Simulation summary

Crystal & System & Method & Remark & Result \\
\hline
the reaction MoOCl3* + B* → MoOCl2* + BCl* on Mo(110) & - & RPBE//rev-vdW-DF2 & only an estimate, as no saddle converged & activation barrier from the separately adsorbed reactants 1.08 eV \\
α-cristobalite SiO$_{2}$(101) surface with 4.9 single silanols/nm² & etch step (*O)3Hf(OH) + HF(g) + H2O(g) → (*O)3HfF + H2O(g) + H2O(g) (HF replacing OH, with H2O as the proton's relay; Hf in place of the reacting Si atom), 1.63 nm² supercell & RPBE//r²SCAN+rVV10 & not checked against measurements; a lower adsorbed state, with the proton already passed, may exist & co-adsorption energy of both molecules before reaction (negative if bound) -0.97 eV \\
non-crystalline InGaZnO$_{4}$ & O atom (bonded to 1 In, 1 Ga and 1 Zn; 3.99 Å from the defect) at an O vacancy holding one H (charge -1; as H on metal; the missing O was bonded to 2 Ga and 1 Zn; nearest metals In at 2.0 Å, In at 2.1 Å, In at 2.4 Å, Ga at 2.8 Å and Ga at 3.5 Å) & LAK on r²SCAN geometries & such values missed their lab check; a learned potential made the glass; it may ionize in a larger cell; metals trap two of the electrons, and in HSE06 such forms are almost never as stable as charge +1 & quadrupole coupling C_Q of ¹⁷O 4.49 MHz \\
gaseous Zn(OH)(acac) & name: (acetylacetonato)(hydroxo)zinc & ωB97X-D3(BJ) & - & shortest Zn-O distance (center to ligand) 1.802 Å; longest Zn-O distance (center to ligand) 1.940 Å; smallest O-Zn-O angle 96 degrees; largest O-Zn-O angle 134 degrees \\
amorphous mixed oxide of indium, gallium and zinc in the atomic proportions 1:2:1 & O atom (neighbours Ga at 1.82 Å (which has 4 O), Zn at 1.89 Å (4 O), In at 2.04 Å (3 O); 3.11 Å from the defect) at an O vacancy (charge +1; the missing O was bonded to 1 In, 1 Ga and 1 Zn; nearest metals In at 1.9 Å, Zn at 2.0 Å, Ga at 2.6 Å, Ga at 3.7 Å and Ga at 3.9 Å) & LAK on r²SCAN geometries & not checked against measurements; a learned potential made the glass; this form is never the stable one in HSE06 & isotropic ¹⁷O hyperfine coupling -43.6 MHz; principal ¹⁷O hyperfine value (smallest in size) -32.8 MHz; principal ¹⁷O hyperfine value (middle in size) -33.1 MHz; principal ¹⁷O hyperfine value (largest in size) -65.0 MHz \\
Al$_{0.75}$Sc$_{0.25}$N (wurtzite), Y content 8.33% of cation sites & (0001) film, 0% biaxial strain, one Al$_{32}$Sc$_{12}$Y$_{4}$N$_{48}$ SQS, single-domain & r2SCAN & the same calculation in r2SCAN+rVV10 missed its lab check & piezoelectric constant d33,f of a clamped film (along its normal) 10.25 pm/V \\
dissociative electron capture by gaseous CClBr$_{3}$ to give CBr$_{3}$⁻ and atomic chlorine & - & PBE0-D3(BJ)//ωB97X-D3(BJ) & not checked against measurements & thermochemical threshold energy at 0 K 0.64 eV \\
He–Tc pair (neutral atoms, isolated) & zero of energy at infinitely separated atoms, lowest electronic state obtained & scalar-relativistic ωB97M-V & not checked against measurements & interaction energy (2.2 Å apart) 0.481 eV; interaction energy (2.4 Å apart) 0.343 eV; interaction energy (2.6 Å apart) 0.229 eV \\